Within r2SCAN, Aurivillius-phase Ta2Bi2BaO9 (105) [I4/mmm, tetragonal] is found to have a surface energy per unit area of 0.89 J/m^2.
Within r2SCAN, Pd4Te (101) [Fdd2, orthorhombic] is found to have a surface energy per unit area of 1.03 J/m^2.